Compound; Case; Functional; Remark; r(Mo-O) [angstrom]; r(Mo-H) [angstrom]; Minimum Mo–Mo bond length [angstrom]; Longest Mo–Mo bond length [angstrom]
Mo(110) with half a monolayer of O adsorbed at three-fold hollows in a (2×1) pattern; "surface Mo atom (bonded to O, H and 10 Mo; 1.1 Å below the adsorbate-free surface's top heavy atom) beside intact adsorbed B2H6, θ = 0.89 nm⁻²"; r²SCAN+rVV10; at best metastable, as a reacted form is lower; 2.07; 2.14; 2.60; 3.21